DFT results

LaMn2Ge2 (space group I4/mmm), As substituting for Ge, 1 in 10 by DFT (PBEsol) -> a 3.991 Å, c-axis length 10.94 Å, average distance from the dopant site to its 4 nearest neighbors 2.387 Å, change in cell volume per atom -0.269 %
NbWS$_{3}$Se (space group P3m1, #156), As-for-Se substitution (As$_\text{Se}$), 11.1% As by PBE+D3(BJ) -> a 3.263 Å, c-axis length 12.08 Å, average distance from the dopant site to its 3 nearest neighbors 2.559 Å, change in cell volume per atom -0.244 %
CoCl$_{2}$ (cobalt chloride), free-standing 2D crystal by DFT (PBEsol) -> a 3.431 Å, z$_{max}$ − z$_{min}$ of the atomic positions 2.669 Å
InPS$_{4}$ (space group I$\bar{4}$, #82), Sn-for-P substitution (Sn$_\text{P}$), 1 in 5 by DFT-LDA -> a 5.436 Å, c-axis length 9.321 Å, average distance from the dopant site to its 4 nearest neighbors 2.385 Å, change in cell volume per atom 1.612 %
PbClI (space group Pnma, #62), Se-for-Cl substitution (Se$_\text{Cl}$), 1 in 8 by DFT (PBE) -> a 8.800 Å, lattice parameter b 4.444 Å, c-axis length 10.91 Å, average distance from the dopant site to its 3 nearest neighbors 3.006 Å, change in cell volume per atom -1.282 %
Hf$_{5}$C$_{2}$N$_{3}$ (space group C2/m, #12), P-for-N substitution (P$_\text{N}$) (site 2 of 2), 1 in 9 by DFT (PBE) -> a 5.693 Å, lattice parameter b 3.285 Å, c-axis length 13.52 Å, average distance from the dopant site to its 6 nearest neighbors 2.479 Å, change in cell volume per atom 3.318 %
ZnMgSeTe (space group P3m1, #156) by DFT (PBE) -> a 4.304 Å, c-axis length 7.140 Å
SrCaZr$_{2}$Al$_{8}$ (space group Cm, #8) by DFT (PBEsol) -> a 9.426 Å, lattice parameter b 5.442 Å, c-axis length 9.575 Å
Pt$_{6}$GaSn (space group P4/mmm, #123) by DFT (PBE) -> a 4.002 Å, c-axis length 7.998 Å, density 17.62 g cm⁻³, mean nearest-neighbor separation 2.791 Å, average nearest-neighbor distance around Ga (CN = 12) 2.796 Å
TaSnSe4 (space group C2/m) by PBE+D3(BJ) -> a 13.60 Å, lattice parameter b 3.628 Å, c-axis length 12.99 Å, density 7.265 g cm⁻³, mean nearest-neighbor separation 2.638 Å, lattice angle β of the conventional cell 118.7 °
NbMo$_{3}$C$_{2}$N$_{2}$ (space group P3m1, #156), under +1.2% of biaxial strain in the (0001) plane by DFT (PBE) -> a 2.945 Å, c-axis length 11.40 Å
HgMg$_{2}$ZnS$_{2}$Te$_{2}$ (space group P1, #1) by DFT (PBEsol) -> a 4.226 Å, lattice parameter b 7.260 Å, c-axis length 7.443 Å, density 4.889 g cm⁻³, mean nearest-neighbor separation 2.506 Å, average nearest-neighbor distance around Zn (CN = 4) 2.493 Å
Al$_{5}$N$_{2}$P$_{2}$As (space group R3m, #160) by DFT (PBEsol) -> a 3.569 Å, c-axis length 44.87 Å
Ag3ClBr2 (space group P-3m1), Zn substituting for Ag (next to 3 Br and 3 Cl), 1 in 12 by DFT (PBE) -> a 4.084 Å, c-axis length 9.925 Å, average distance from the dopant site to its 6 nearest neighbors 2.757 Å, change in cell volume per atom -0.271 %
YAuPb, (110)-oriented slab, about 10 Å thick by DFT (PBEsol) -> a 4.760 Å, lattice parameter b 6.731 Å, mean nearest-neighbor separation 2.867 Å, z$_{max}$ − z$_{min}$ of the atomic positions 7.738 Å
ScAlO3 (space group R3c) by DFT (PBEsol) -> a 5.067 Å, c-axis length 13.17 Å
InGaZnO4 (space group R3m), Ge substituting for Ga, 1 in 4 by DFT (PBEsol) -> a 3.335 Å, c-axis length 25.75 Å, average distance from the dopant site to its 5 nearest neighbors 1.881 Å, change in cell volume per atom 1.193 %
WReS4 (space group Cm) by PBE+D3(BJ) -> a 12.20 Å, lattice parameter b 3.128 Å, c-axis length 5.451 Å, density 8.048 g cm⁻³, mean nearest-neighbor separation 2.390 Å, lattice angle β of the conventional cell 98.75 °
Pt$_{2}$In$_{3}$Ga (space group P$\bar{4}$m2, #115) by DFT (PBE) -> a 4.499 Å, c-axis length 6.405 Å
B$_{2}$AsSb (space group R3m, #160), S-for-As substitution (S$_\text{As}$), 14.3% S by DFT-LDA -> a 3.512 Å, c-axis length 17.19 Å, average distance from the dopant site to its 4 nearest neighbors 2.056 Å, change in cell volume per atom -0.882 %
Si$_{6}$CGe$_{5}$ (space group Cm, #8), Ga-for-Si substitution (Ga$_\text{Si}$) (site 3 of 6), 1 in 18 by DFT-LDA -> a 10.54 Å, lattice parameter b 3.704 Å, c-axis length 12.34 Å, average distance from the dopant site to its 4 nearest neighbors 2.370 Å, change in cell volume per atom 0.143 %
LiAg2Ga (space group Fm-3m), Cd substituting for Ag, 1 in 16 by DFT (PBEsol) -> a 6.266 Å, average distance from the dopant site to its 8 nearest neighbors 2.761 Å, change in cell volume per atom 0.895 %
SiGe (space group R-3m) by DFT-LDA -> a 3.900 Å, c-axis length 19.07 Å
SrCuP (space group P6$_{3}$/mmc, #194), Cd-for-Cu substitution (Cd$_\text{Cu}$), 12.5% Cd by r2SCAN meta-GGA -> a 4.128 Å, c-axis length 8.658 Å, average distance from the dopant site to its 3 nearest neighbors 2.519 Å, change in cell volume per atom 2.732 %